Calculated properties

* NaH (space group Fm-3m): GGA-PBE VRH Poisson's ratio 0.175, longitudinal wave velocity of the polycrystalline aggregate 5.900 km/s, transverse elastic wave velocity in the polycrystal 3.702 km/s, ΘD (elastic) 502.0 K
* Cs₂NaBiCl₆ (cesium sodium bismuth chloride) (space group Fm3̄m, cubic): GGA-PBEsol VRH Poisson's ratio 0.281, longitudinal wave velocity of the polycrystalline aggregate 2.989 km/s, transverse elastic wave velocity in the polycrystal 1.651 km/s, ΘD (elastic) 173.4 K